Ba2ScSbS6 (Fm-3m) by PET-OMat-S (machine-learned potential) -> volume 25.4 Å³/atom